DFT results

compound	case	theory	remark	initial-state O 1s core-level binding energy shift relative to the O average in the defect-free film [eV]	initial-state ΔBE(O 1s) vs. the same atom without the defect [eV]
reduced-density amorphous InGaZnO4 (ρ = 4.75 g cm⁻³)	O atom (bonded to 2 Ga and 1 Zn; 2.64 Å from the defect) at an O vacancy (charge +2; the missing O was bonded to 1 In, 1 Ga and 1 Zn; nearest metals Zn at 1.9 Å, In at 2.2 Å, Ga at 2.5 Å, Ga at 3.2 Å and Ga at 3.3 Å)	r2SCAN	not checked against measurements; a learned potential made the glass; without the cell's charged background, about 0.2 eV higher per unit of positive charge; with the core hole its sign may differ	-0.38	0.38